{"formula": "P5S", "sg": "Imm2, #44", "xc": "r2SCAN", "Debye sound velocity [km s⁻¹]": 2.93, "maximum sound velocity over all directions [km s⁻¹]": 7.75, "minimum sound velocity over all directions [km s⁻¹]": 2.09, "polycrystalline acoustic impedance [MRayl]": 9.7, "minimum lattice thermal conductivity at 300 K (Cahill model) [W m⁻¹ K⁻¹]": 0.64}
{"formula": "Ba3SrB8S16", "sg": "P422, #89", "xc": "r2SCAN", "Debye sound velocity [km s⁻¹]": 3.01, "maximum sound velocity over all directions [km s⁻¹]": 7.10, "minimum sound velocity over all directions [km s⁻¹]": 2.25, "polycrystalline acoustic impedance [MRayl]": 15.5, "minimum lattice thermal conductivity at 300 K (Cahill model) [W m⁻¹ K⁻¹]": 0.71}
{"formula": "Y2ZnN2S", "sg": "R-3m, #166", "xc": "r2SCAN", "Debye sound velocity [km s⁻¹]": 3.29, "maximum sound velocity over all directions [km s⁻¹]": 7.05, "minimum sound velocity over all directions [km s⁻¹]": 2.12, "polycrystalline acoustic impedance [MRayl]": 27.6, "minimum lattice thermal conductivity at 300 K (Cahill model) [W m⁻¹ K⁻¹]": 0.85}